crystal & space group & functional & density of states within about 0.2 eV of the Fermi level [states/eV per atom] \\
\hline
SrCuZnGa2 & I-4m2 & vdW-DF-cx & 0.447 \\